Compound & Symmetry & Case & measured & Functional & Remark & top zone-centre optical mode [cm-1] \\
\hline
rock-salt PbSe & - & biaxial ε$_{∥}$ = +0.5%, (110) plane & unstrained PbSe (NaCl type, Fm-3m): zone-centre TO phonon 44 cm⁻¹ (77 K) & rev-vdW-DF2 & without LO-TO splitting & 49 \\
TaW$_{3}$Ni$_{2}$ & Fmm2, #42 & - & - & HSE & without LO-TO splitting & 362 \\
SrAgSi3 & I4mm & - & - & PET-MAD-S 1.6 (machine-learned potential) & without LO-TO splitting & 349 \\
In$_{3}$GaP$_{2}$Sb$_{2}$ & C2/m, #12 & at the lattice parameters of In$_{3}$GaAs$_{2}$Sb$_{2}$ & - & GGA-PBEsol & without LO-TO splitting & 201 \\
SrInGeH & P3m1, #156 & - & - & GGA-PBEsol & without LO-TO splitting & 1039 \\
GeSiC2 & P-6m2 & +0.5% uniaxial strain along [11-20] & - & rev-vdW-DF2 & without LO-TO splitting & 909 \\
MgHg2Zn3O6 & P3m1 & - & - & GGA-PBEsol & without LO-TO splitting & 573 \\
LiBiOSe & P4/nmm & -2.25% biaxial strain in the (001) plane & - & r²SCAN & without LO-TO splitting & 495 \\